1. GaP (gallium monophosphide), complex of Zn replacing Ga and S replacing P (ZnGa–SP), charge 0, atom: P with 1 Zn at 2.33 Å and 3 Ga at 2.33 to 2.35 Å, 2.3 Å from the defect: DFT-r2SCAN Bader charge of P (ground state) -0.81 e, change in the Bader charge of P (from the perfect crystal) -0.01 e